DFT results

| crystal | symmetry | system | functional | remark | result |
|---|---|---|---|---|---|
| h-BN | P63/mmc | C on N's site, at the measured lattice, charge 0, spin 1/2, about D3h symmetry, nucleus: B with 2 N at 1.44 Å and 1 C at 1.51 Å, 1.51 Å from the atom with the most spin, mean of 3 alike | HSE06 | - | C<sub>Q</sub>(¹¹B) 4.17 MHz; asymmetry parameter η 0.24; Voronoi spin population of the atom 0.040 electrons; atomic s spin population ρ<sub>s</sub> (PAW sphere) -0.003 electrons; p-orbital spin population in the atom's PAW sphere 0.007 electrons |
| diamond cubic Si | Fd-3m, #227 | complex formed by a substitutional B impurity and a Fe interstitial defect (B<sub>Si</sub>–Fe<sub>i</sub>), charge 0, spin 3/2, about C3v symmetry, nucleus: B with 4 Si at 2.07 to 2.13 Å and 1 Fe at 2.26 Å, part of the defect, 2.26 Å from the atom with the most spin | r²SCAN on HSE06 geometries | - | C<sub>Q</sub>(¹¹B) -0.36 MHz; Voronoi spin population of the atom 0.040 electrons |
| beta-SiC | - | substitutional B on the C site (BC), 3C polytype, charge +1, spin 1, about C3v symmetry, nucleus: B with 4 Si at 1.93 to 2.02 Å, part of the defect and with the most spin | r²SCAN on HSE06 geometries | the ground state is unsure | C<sub>Q</sub>(¹¹B) -1.87 MHz; Voronoi spin population of the atom 0.542 electrons |